| compound | symmetry | case | functional | surface energy [J/m²] | experiment |
|---|---|---|---|---|---|
| Cu8In7RhSe8S8 | C2 | (22-1) surface | r²SCAN | 0.49 | - |
| cubic Pb (elemental lead) | Fm-3m | (100) surface | r²SCAN | 0.31 | Pb (Fm-3m): mean surface energy 0.61 J/m² |
| tetragonal Li<sub>2</sub>CaGeO<sub>4</sub> (lithium calcium germanate) | I-42m | (101) surface | r²SCAN+rVV10 | 1.29 | - |
| cubic La<sub>4</sub>Si<sub>3</sub> (310) surface | I-43d | - | r²SCAN | 1.04 | - |
| tetragonal ZrTiAs (110) surface | I4/mmm | - | r²SCAN | 1.84 | - |
| cubic Ti<sub>2</sub>ReOs (110) surface | Fm-3m | - | r²SCAN+rVV10 | 3.41 | - |
| HfNb3C4 | C2/m | (31-1) surface | r²SCAN | 1.65 | - |
| monoclinic Zr<sub>2</sub>Ti<sub>3</sub>Si<sub>4</sub> (20-1) surface | P2<sub>1</sub>/c | - | r²SCAN | 2.27 | - |